compound & symmetry & case & theory & mean Cu–neighbor distance (12 nearest neighbors) [Å] & mean Ag–neighbor distance (12 nearest neighbors) [Å] \\
\hline
Ti$_2$Cu$_3$Ag$_3$ & P2$_1$/m, no. 11 & superlattice with 2/2 periodicity & DFT-r2SCAN & 2.717 & 2.807 \\